Calculated properties

* Cu3PS4 (space group Pmn21): r²SCAN+rVV10 B0 92 GPa
* orthorhombic ZnLa2Ge3 (space group Imm2, orthorhombic): r²SCAN B0 74 GPa
* monoclinic TaMgLaSrO6 (space group P2_1, monoclinic): r²SCAN B0 149 GPa
* orthorhombic MnK2O3 (space group Cmcm, orthorhombic): r²SCAN B0 63 GPa
* monoclinic GdCN2Cl (space group P2_1/m, monoclinic): r²SCAN B0 89 GPa
* hexagonal AlCuTm (space group P-62m, hexagonal): r²SCAN B0 95 GPa
* monoclinic Pt3FeSb8 (space group P2/m, monoclinic): r²SCAN B0 102 GPa
* tetragonal Co2UGe2 (space group I4/mmm, tetragonal): r²SCAN B0 134 GPa
* spinel magnesium scandium selenide: r²SCAN B0 63 GPa
* orthorhombic GaY3Si3 (space group Imm2, orthorhombic): r²SCAN B0 92 GPa
* triclinic MoAg8Sb7S8 (space group P1, triclinic): r²SCAN+rVV10 B0 34 GPa
* tetragonal Pd2LaLi4 (space group P4_2/mnm, tetragonal): r²SCAN B0 41 GPa